| compound | case | functional | remark | Bader net atomic charge of the reacting N at the saddle point [e] | Bader net atomic charge of the reacting Cl at the saddle point [e] |
|---|---|---|---|---|---|
| amorphous HfO2 with 6.7 OH per nm² | reaction [C7H8N]* + HfCl4 → Cl* + [C7H8N]HfCl3 at a full inhibitor layer of p-toluidine (bound by toluidine + OH* → C7H8N* + H2O; 4.2 per nm²), 1.19 nm² cell | r2SCAN+rVV10 | an unconfirmed saddle; one patch of a glass that a learned potential made | -1.35 | -0.69 |